Calculated properties

Mg3Zn5O8 [P3m1], +1% biaxial strain in the (11-20) plane
functional: rigid-ion Morse (force field)
strain energy: 1.078 meV per atom
average in-plane normal stress (+ tensile, − compressive): 1.504 GPa

tetragonal HfGeSi4N8 [I-4, No. 82], +1.5% strain along [001], no Poisson relaxation
functional: GFN1-xTB (tight binding)
strain energy: 1.666 meV per atom
uniaxial stress σ (positive in tension): 3.133 GPa

monoclinic scandium aluminate [C2/m, No. 12], (001) in-plane biaxial strain of -0.8%
functional: DFT-PBE
strain energy: 1.524 meV per atom
average in-plane normal stress (+ tensile, − compressive): -2.694 GPa

InScAl2O6 [P21/c], +1% biaxial strain in the (001) plane
functional: DFT-PBE
strain energy: 1.643 meV per atom
average in-plane normal stress (+ tensile, − compressive): 2.320 GPa

hexagonal intermetallic PdNi [P-6m2, No. 187], (10-10) in-plane biaxial strain of -0.75%
functional: CHGNet 0.3.0 (machine-learned potential)
strain energy: 1.100 meV per atom
average in-plane normal stress (+ tensile, − compressive): -1.736 GPa

rhombohedral bismuth telluride Bi8Te9 [R-3m, No. 166], (0001) in-plane biaxial strain of -1%
functional: r²SCAN+D3(BJ)
strain energy: 1.497 meV per atom
average in-plane normal stress (+ tensile, − compressive): -0.697 GPa

monoclinic CuGaSiO4 [Cc, No. 9], (001) in-plane biaxial strain of +3%
functional: DFT-r2SCAN
strain energy: 10.71 meV per atom
average in-plane normal stress (+ tensile, − compressive): 4.821 GPa

tetragonal titanium vanadium silicide TiV4Si3 [I4/mcm, No. 140], +3% biaxial strain in (001), no Poisson relaxation
functional: DFT-PBE
strain energy: 32.17 meV per atom
average in-plane normal stress (+ tensile, − compressive): 11.97 GPa

orthorhombic barium titanium zirconium oxide Ba3Ti2ZrO9 [Cmmm, No. 65], -2.4% biaxial strain in (001), no Poisson relaxation
functional: rigid-ion Morse (force field)
strain energy: 20.68 meV per atom
average in-plane normal stress (+ tensile, − compressive): -10.98 GPa

rhombohedral Ru4Ge3Si [R3, No. 146], +2% biaxial strain in (0001), no Poisson relaxation
functional: DFT-PBEsol
strain energy: 14.97 meV per atom
average in-plane normal stress (+ tensile, − compressive): 8.790 GPa

rhombohedral Si2CGe [R3m, No. 160], (0001) in-plane biaxial strain of +4.5%
functional: PET-OMat-S (machine-learned potential)
strain energy: 39.80 meV per atom
average in-plane normal stress (+ tensile, − compressive): 8.304 GPa

cubic aluminum arsenide, -1% uniaxial strain parallel to [111]
functional: r²SCAN+D4
strain energy: 1.014 meV per atom
uniaxial stress σ (positive in tension): -1.409 GPa

rock-salt nickel monoxide, +2% biaxial strain in (001), no Poisson relaxation
functional: MACE-MPA-0 (machine-learned potential)
remark: not the ground state
strain energy: 11.09 meV per atom
average in-plane normal stress (+ tensile, − compressive): 8.971 GPa

příbramite (CuSbSe2) [Pnma], -3% biaxial strain in the (010) plane
functional: PET-OMAD-S (machine-learned potential)
strain energy: 9.311 meV per atom
average in-plane normal stress (+ tensile, − compressive): -2.299 GPa

trigonal Ga2Al2N3As [P3m1, No. 156], shear strain of +1.2% between the [0001] and [1-100] directions
functional: SevenNet-0 (machine-learned potential)
strain energy: 0.208 meV per atom
shear component of the stress tensor: 0.412 GPa

cubic iron [Fm-3m, No. 225], +4.5% biaxial strain in (110), no Poisson relaxation
functional: MACE-MPA-0 (machine-learned potential)
strain energy: 11.29 meV per atom
average in-plane normal stress (+ tensile, − compressive): 2.685 GPa

tetragonal ZrSi5N8 [I-4, No. 82], -1.6% uniaxial strain parallel to [100]
functional: DFT-PBE
strain energy: -0.451 meV per atom
uniaxial stress σ (positive in tension): 0.130 GPa

rock-salt NaF [Fm-3m], -2% biaxial strain in the (001) plane
functional: DFT-r2SCAN
remark: doubtful
strain energy: 5.277 meV per atom

BaPbZr2O6 [P4/mmm], +0.5% biaxial strain in the (001) plane
functional: DFT-PBE
strain energy: 0.688 meV per atom
average in-plane normal stress (+ tensile, − compressive): 1.593 GPa

rhombohedral Cd2Zn3S3Se2 [R3m, No. 160], -1.5% uniaxial strain parallel to [0001]
functional: MACE-MPA-0+D3(BJ) (machine-learned potential)
strain energy: 1.460 meV per atom
uniaxial stress σ (positive in tension): -1.331 GPa

10H-silicon carbide [P3m1, No. 156], +3.6% strain along [1-100], no Poisson relaxation
functional: Tersoff (force field)
strain energy: 19.47 meV per atom
uniaxial stress σ (positive in tension): 16.37 GPa

monoclinic cobalt gold selenide CoAuSe4 [P21/c, No. 14], (001) in-plane biaxial strain of +1%
functional: PET-MAD-S 1.6 (machine-learned potential)
strain energy: 1.770 meV per atom
average in-plane normal stress (+ tensile, − compressive): 1.433 GPa

trigonal gallium aluminum nitride Ga3AlN4 [P3m1, No. 156], (10-10) in-plane biaxial strain of -1.2%
functional: PET-OMat-S (machine-learned potential)
strain energy: 4.035 meV per atom
average in-plane normal stress (+ tensile, − compressive): -4.701 GPa

tetragonal In3PAs2 [I-4m2, No. 119], (001) in-plane biaxial strain of +1.5%
functional: DFT-PBEsol
strain energy: 2.714 meV per atom
average in-plane normal stress (+ tensile, − compressive): 1.087 GPa

orthorhombic intermetallic TiTa2Al9 [Fmmm, No. 69], (001) in-plane biaxial strain of +1.5%
functional: PET-OMat-S (machine-learned potential)
strain energy: 6.420 meV per atom
average in-plane normal stress (+ tensile, − compressive): 4.196 GPa

Mg2ZnO3 [P-3m1], -1.2% biaxial strain in the (0001) plane
functional: PET-OMAD-S+D3(BJ) (machine-learned potential)
strain energy: 3.377 meV per atom
average in-plane normal stress (+ tensile, − compressive): -4.897 GPa

orthorhombic SiGe [Pmma, No. 51], (100) in-plane biaxial strain of -1.2%
functional: MACE-MPA-0 (machine-learned potential)
strain energy: 3.293 meV per atom
average in-plane normal stress (+ tensile, − compressive): -2.050 GPa

Ta2W3VC6 [Cm], -3% biaxial strain in the (010) plane
functional: PET-MAD-S 1.6 (machine-learned potential)
strain energy: 35.57 meV per atom
average in-plane normal stress (+ tensile, − compressive): -18.27 GPa

rutile-type zinc difluoride, +3% strain along [001], no Poisson relaxation
functional: DFT-PBE
strain energy: 4.940 meV per atom
uniaxial stress σ (positive in tension): 4.988 GPa

orthorhombic barium strontium titanium oxide Ba2SrTi3O9 [Cmmm, No. 65], +2% biaxial strain in (001), no Poisson relaxation
functional: rigid-ion Morse (force field)
strain energy: 10.63 meV per atom
average in-plane normal stress (+ tensile, − compressive): 6.417 GPa

cubic Mg3CTe [Pm-3m, No. 221], (001) in-plane biaxial strain of -0.8%
functional: PET-OMat-S (machine-learned potential)
strain energy: 0.983 meV per atom
average in-plane normal stress (+ tensile, − compressive): -1.106 GPa

stannite-type copper manganese tin sulfide, (001) in-plane biaxial strain of -0.75%
functional: MACE-MPA-0 (machine-learned potential)
strain energy: 0.458 meV per atom
average in-plane normal stress (+ tensile, − compressive): -0.476 GPa